Simulation summary

N_O near the a-Al2O3/a-InGaZnO4 interface (2.5 Å into the a-InGaZnO4 from interface 1) was studied in TASK (remark: one site in one model; a metastable level in HSE06; the glass itself may hold the carrier; the same calculation in HSE06 missed its lab check), where its ε(0/-1) − E_VBM, a-InGaZnO4 equals 0.75 eV. Within HSE06, O vacancy with added N near the amorphous SiO2/amorphous InGaZnO4 interface (model 2) (1.7 Å into the a-SiO2 from interface 1) (remark: one site in one model; one charge is only metastable; includes a wider rearrangement of the stack; this method missed its lab check) is found to have an ε(+3/+2) − E_VBM, a-InGaZnO4 of -0.44 eV.